CoCuFe₂ [P2/m], at the lattice parameters of Fe₂CoPd
functional: DFT (PBE)
D(E) averaged from about 0.2 eV below to about 0.2 eV above EF: 0.949 states/eV per atom
average band velocity magnitude at EF: 2.812 10⁵ m/s
spin polarisation near the Fermi level: -62.21 %
max. atomic spin moment ms: 2.689 Bohr magnetons